Simulation summary

InScSe$_{2}$ [R$\bar{3}$m] by r2SCAN and r2SCAN+rVV10 → high-frequency dielectric constant ε$_{∞}$ 10.8, ε$_{ionic}$ 29.9, refraction index 3.29, birefringence δ 0.339, below-bandgap Fresnel reflectance 0.285, electronic polarisability 18.3 Å³ per formula unit